Crystal & Space group & Case & Functional & Result & experiment \\
\hline
KLaAlNbO$_6$ & F$\bar{4}$3m & - & DD-r2SCANH with spin-orbit coupling & calculated band gap 5.09 eV & - \\
Ga$_3$Mo$_4$Se$_{10}$S & P3 & - & r2SCAN+rVV10 & density 5.87 g/cm³; energy above competing phases 8 meV/atom; cohesive energy 4.25 eV/atom & - \\
thulium sulfide (Tm$_{11}$S$_{14}$) & P$\bar{1}$ & - & r²SCAN & formation energy -2.37 eV per atom & - \\
β-Ga2O3 & C2/m & - & r²SCAN & mean linear thermal expansion at 300 K in the full quasi-harmonic approximation by r2SCAN 5.2 10⁻⁶/K; share of the positive part of the expansion at 300 K that modes with a negative Grüneisen parameter cancel, by r2SCAN 4 % & linear thermal expansion coefficient = 7 10⁻⁶/K \\
ZrTiRu$_2$Ir$_2$Al$_2$ & P$\bar{4}$m2 & - & HSE & calculated band gap 0.81 eV & - \\
Ta2Nb2V7Ge & P3m1 & - & r²SCAN & calculated band gap 0.00 eV & - \\
Fe12GaSi3 & R-3m & - & r²SCAN & net magnetic moment 1.71 μB per atom & - \\
K$_4$Ag$_2$InAlAs$_4$ & C2/m & - & r²SCAN & shear modulus 16 GPa; Young's modulus 41 GPa & - \\
Ba-Sn compound Ba$_5$Sn$_3$ & I4/mcm & - & r²SCAN & net magnetic moment 0.00 μB per atom & - \\
SrHg3Ti4O12 & R-3 & (11-20) surface & r²SCAN & surface energy 1.14 J/m² & - \\
Y$_4$SbTe$_3$ & Pm$\bar{3}$m & - & r²SCAN & resistivity at 300 K 34.9 μΩ cm & - \\
CsZn₂Sb₂ & #139 & spin-orbit: if heavy & the bands' velocities (r2SCAN, with PBEsol's spin-orbit correction) & plasma energy in r2SCAN, with any correction for spin-orbit coupling 3.69 eV & - \\
radium hafnium selenide (RaHfSe$_3$) & C2/m & no spin & r2SCAN+rVV10 & formation energy -1.89 eV per atom & - \\
cesium cobalt telluride (CsCo$_4$Te$_4$) & C2/m & - & r²SCAN & formation energy -0.20 eV per atom & - \\
BiInGe$_2$Te$_6$ & R3 & temperature: 300 & Boltzmann equation in r2SCAN+rVV10 & mean lattice thermal conductivity at 300 K by the Boltzmann equation in r2SCAN 1.53 W/(m K); lattice thermal conductivity in its worst direction at 300 K by the Boltzmann equation in r2SCAN 0.62 W/(m K); ratio of the best direction's lattice thermal conductivity to the worst's at 300 K by the Boltzmann equation in r2SCAN 3.22; mean width of the phonons, as a share of their frequency, at 300 K by the Boltzmann equation in r2SCAN 2.34 %; share of the lattice thermal conductivity that is tunnelling between modes at 300 K by the Boltzmann equation in r2SCAN 5.85 % & - \\
Ac3Os & C2/m & - & r²SCAN & formation energy -0.10 eV per atom & - \\